[HSE06 hybrid DFT] Sc2CrF8 in C2/m: theoretical bandgap energy = 3.81 eV
[HSE06 hybrid DFT] CoPt2Rh12 in I4/m: theoretical bandgap energy = 0.00 eV
[LAK] Cs2CaICl3 in Immm: theoretical bandgap energy = 4.61 eV
[HSE06 hybrid DFT] In5SbP2S3 in Pmm2: theoretical bandgap energy = 0.80 eV
[SG4] Tl2HgSiSe4 in I-42m, (001) surface, 13.4 Å thick: theoretical bandgap energy = 0.00 eV
[evGW0@r2SCAN] Mg4Ag2InGaS8 in Amm2: theoretical bandgap energy = 3.47 eV
[HSE06@PBE] cubic boron arsenide, (110) surface, 11.8 Å thick: theoretical bandgap energy = 0.94 eV; vs expt.: BAs (cubic, F-43m): band gap 2.1 eV (single crystal, (110) face, approximate, interior of cleaved surface, p-type, possible tip-induced band bending, scanning tunnelling spectroscopy)
[HSE06+D3] PtS2Cl2 in C2/m, sheet, 1 layer: theoretical bandgap energy = 1.39 eV
[DFT (PBEsol)] La2Sc2Bi2P in I4/mmm, (100) surface, 7.3 Å film: theoretical bandgap energy = 0.00 eV
[HSE06 hybrid DFT] Ag2Cu3 in P4/mmm: theoretical bandgap energy = 0.00 eV
[HISS+SOC] HfPtGe in Pnma, (001) surface, 7.6 Å film: theoretical bandgap energy = 0.00 eV
[HSE06 hybrid DFT] Ba3PbCu4Te8 in I4mm: theoretical bandgap energy = 0.00 eV
[DFT (PBEsol)] MoCr3Rh4 in I4/mmm, (100) surface, 3.7 Å film (remark: not the ground state): theoretical bandgap energy = 0.00 eV
[HSE06 hybrid DFT] GdNi4As2 in P4_2/mnm, (100) surface, 7.2 Å thick: theoretical bandgap energy = 0.00 eV
[PBEsol+DMFT] Pt7Ni2 in P-31m, (11-20) surface, 4.7 Å thick: theoretical bandgap energy = 0.00 eV
[BEEF-vdW] NiTa2Se6 in C2/m, isolated sheet, 1 ML: theoretical bandgap energy = 0.00 eV